Calculated properties

HSE06@PBE run on alpha-GaN(10-10) slab, 5.5 Å film finished: IP = 6.62 eV [measured: GaN (P63mc): ionisation energy 7.5 eV (p-type; sum of electron affinity and band gap)]
DFT-PBEsol run on orthorhombic Ag2Cd(010) slab (space group Immm, #71), 8.3 Å film (remark: doubtful: it includes the strain energy of another functional's geometry) finished: surface energy per unit area = 1.06 J m⁻²